formula; system; functional; remark; trap level E_t(-1/-2) referenced to E_V of orthorhombic HfO2 [eV]
V_O–2H complex near the o-HfO2(100)/a-SiO2 interface; in orthorhombic HfO2, 0.7 Å from interface 1; DFT-HSE06; "one site in one model; one charge is only metastable; this method missed its lab check"; 6.29